Computed values

## cubic K2TmPuO6 (potassium thulium plutonium oxide) (Fm-3m)
r2SCAN results
average volume per atom: 14.9 Å^3/atom

## tetragonal Hf2Pt3 intermetallic (I4/mmm)
r2SCAN results
Hf 5d partial density of states at the Fermi level per eV per Hf atom: 0.48
Pt 5d partial density of states at the Fermi level per eV per Pt atom: 0.16

## K2Sc2HfS6 (C2/m)
r²SCAN shifted to the HSE06 gap results
index of refraction at 589 nm for light polarized perpendicular to the ab-plane: 2.25
refractive index n along [100] at λ = 589 nm: 2.53
refractive index along the b axis at 589 nm: 2.53

## tetragonal MnZn2Ga intermetallic (P4/mmm)
r2SCAN results
CIELAB lightness L*: 80
a*: 0.00
b* value: 8
C*: 8